rhombohedral CdBe3S3Se [R3m], (11-20) facet, 5.4 Å film by HSE03 → EA 3.80 eV
rhombohedral Al5Ni2 [R-3m] by PET-OMat-S (machine-learned potential) → lowest optical phonon frequency at Γ (imaginary shown as negative) 59.72 1/cm
trigonal AlGaNP [P3m1], (11-20) facet, 6.9 Å film by HSE06 → ionization energy 5.69 eV
rhombohedral GeSb2Se2Te2 [R3m], neutral V_Ge defect, 28-atom cell, from the pure elements by rev-vdW-DF2 → defect formation enthalpy ΔHf 1.39 eV
monoclinic ordered Sc0.5In0.5N [P2/m] by PBEsol → average distance from In to its 6 nearest neighbors 2.312 angstrom
Li2Bi2Se3S [Imm2], (100) surface, 11.2 Å film by PBE0@PBE → computed smallest direct gap 1.952 eV
YLaTe6, two-dimensional (2D) nanosheet by PBEsol → DOS within ~0.4 eV of EF 0.262 states/eV per atom
hexagonal manganese diboride [P6/mmm], (11-20) facet, 7.5 Å film by SevenNet-0 (machine-learned potential) (remark: not the ground state) → surface energy 1.92 J/m²